Calculated properties

IrRhCuSi (space group F-43m)
functional: r²SCAN-L
density of states N(E) averaged over approximately E_F ± 0.2 eV: 0.353 states/eV per atom
Fermi velocity averaged over the Fermi surface: 6.076 10⁵ m/s

LiS8 (space group C2/m)
functional: r²SCAN+D3(BJ)
density of states N(E) averaged over approximately E_F ± 0.2 eV: 0.268 states/eV per atom

BaAgGa3 (space group I-4m2), on the lattice of BaMgGa3
functional: vdW-DF2
density of states N(E) averaged over approximately E_F ± 0.2 eV: 0.500 states/eV per atom

Mg2HfZn3 (space group P4/mmm)
functional: PBEsol
density of states N(E) averaged over approximately E_F ± 0.2 eV: 0.380 states/eV per atom
G_VRH: 44.68 GPa
Hill-averaged Young's modulus: 111.3 GPa
elastic constant C11: 111.2 GPa
elastic constant C12: 59.60 GPa
elastic constant C13: 55.43 GPa

Li2Ga (space group Cmcm), uniaxial strain ε = -2% along [010]
functional: r²SCAN+SOC
density of states N(E) averaged over approximately E_F ± 0.2 eV: 0.212 states/eV per atom
energy difference ΔE with respect to the unstrained lattice: 1.115 meV atom⁻¹
applied uniaxial stress (σ > 0 for tension): -1.173 GPa

In2GaSb3 (space group P3m1)
functional: TPSS
density of states N(E) averaged over approximately E_F ± 0.2 eV: 0.035 states/eV per atom

MgGa2Ge2 (space group I4/mmm)
functional: AM05
density of states N(E) averaged over approximately E_F ± 0.2 eV: 0.361 states/eV per atom

TaNbVN3 (space group Amm2)
functional: HSEsol
density of states N(E) averaged over approximately E_F ± 0.2 eV: 0.046 states/eV per atom